(010)-oriented SrAg2Te2 surface (#15), slab thickness = 8.8 Å by SevenNet-0 (machine-learned potential) -> surface energy per unit area 0.35 J/m2
NiAu5Cu6 (Cmmm), (010) surface, 17.5 Å film by r²SCAN+rVV10 -> electron work function 4.97 eV
Zn6STe5 (Pm), Cu substituting for Zn (site 5 of 6), 1 in 12 by PET-MAD-S 1.6 (machine-learned potential) -> substitution energy E_sub 1.13 eV
Co2PdNi (#119), neutral Pd vacancy, 32-atom host supercell, chemical potentials taken from the elemental phases by MACE-MPA-0 (machine-learned potential) -> formation energy E_f 1.75 eV